vanadium phosphide (V₄P) (space group Pm3̄m) by PET-MAD-S 1.6 (machine-learned potential) (remark: without LO-TO splitting) => highest-frequency Γ mode without LO–TO splitting 652 1/cm